crystal & system & theory & length of the new Si-H bond in the product [Å] \\
\hline
Si(111) with one H bonded to every outermost Si atom & etch step (*Si)GeH(OH)2 → *SiH + Ge(OH)2(g) (Ge(OH)2 leaving), 1.15 nm² cell & r2SCAN+rVV10 & 1.50 \\